With DFT-HSE06, we obtain for defect complex of Sn_In and H near the interface of amorphous HfO₂ on amorphous In₃GaZn₂O₈ (1.5 Å deep in a-In₃GaZn₂O₈, measured from interface 1) (remark: one site in one model; this method missed its lab check) an a_iso (119Sn, atom with the most spin, q = +1) of -13431.1 MHz.

With DFT-HSE06, we obtain for defect complex of Sn_Ga and H near the interface of amorphous Al₂O₃ on amorphous InGaZnO₄ (0.6 Å deep in a-InGaZnO₄, measured from interface 1) (remark: one site in one model; this method missed its lab check) an a_iso (119Sn, atom with the most spin, q = +1) of -13614.8 MHz.